Calculated properties

A surface Ni atom (bonded to 4 Si, and to Cl of the adsorbate; 0.2 Å above the adsorbate-free surface's top heavy atom) beside intact adsorbed AlMeCl2 on clean NiSi(010) slab (Miller indices referred to the Pnma cell with b shortest) (coverage = 0.89/nm2) was studied in r2SCAN on r2SCAN+rVV10 geometries (remark: the thin slab distorts; the surface is metastable, as it has a lower form; at best metastable, as a reacted form is lower), where its Bader effective charge of nickel in the ground state equals -0.32 e and its Bader charge on core-ionised Ni, counting the hole's positive charge equals 0.04 e.